## Ca2MgPAs (space group Cmc21)
LDA results
calculated direct band gap: 1.519 eV

## MgHfPtZn (space group F-43m), -1.5% equibiaxial strain in (001)
TM results
density of electronic states g(E) within roughly 0.2 eV on either side of the Fermi level: 0.426 states/eV per atom
mean Fermi velocity ⟨v_F⟩: 4.166 10⁵ m/s
strain energy per atom: 2.279 meV per atom
half-trace of the in-plane stress tensor (compression negative): -1.427 GPa

## BaMgAsBr (space group P4/nmm), -2% equibiaxial strain in (110)
PBEsol results
remark: doubtful
static dielectric constant κ: 15.9

## CuAg3Si2Se6 (space group P1), at 1.5 GPa
LDA results
atomic volume: 22.0 Å^3/atom

## ordered Sc0.2Al0.8N (space group I-4m2)
MS0 results
atomic volume: 11.2 Å^3/atom

## AlPS2Se2 (space group C2)
LDA results
lowest optical phonon frequency at Γ (imaginary shown as negative): 60.99 cm⁻¹

## SrV2PdS8 (space group P-3)
PET-MAD-S 1.6 (machine-learned potential) results
remark: without LO-TO splitting
ω_max(Γ): 512 cm⁻¹

## Sr2CoZnO2Se2 (space group P3m1)
LC-ωPBE results
remark: not the ground state
largest local spin magnetic moment μ_spin: 2.572 Bohr magnetons

## Fe2CoPt3 (space group P2/m)
PBEsol results
density of electronic states g(E) within roughly 0.2 eV on either side of the Fermi level: 0.860 states/eV per atom
spin polarization P close to the Fermi level: -53.88 %
largest local spin magnetic moment μ_spin: 2.887 Bohr magnetons

## rhombohedral perovskite LaCuO3, -1% equibiaxial strain in (10-10)
LDA results
density of electronic states g(E) within roughly 0.2 eV on either side of the Fermi level: 0.258 states/eV per atom
strain energy per atom: 1.738 meV per atom
half-trace of the in-plane stress tensor (compression negative): -2.673 GPa

## K2ThSnS4 (space group P2/m)
PBEsol results
remark: without LO-TO splitting
ω_max(Γ): 286 cm⁻¹

## ordered Zr0.5Ti0.5PtSi (space group P-4m2), -2.4% biaxial strain parallel to (100), zero out-of-plane strain
r²SCAN+D3(BJ) results
strain energy per atom: 27.85 meV per atom
half-trace of the in-plane stress tensor (compression negative): -11.13 GPa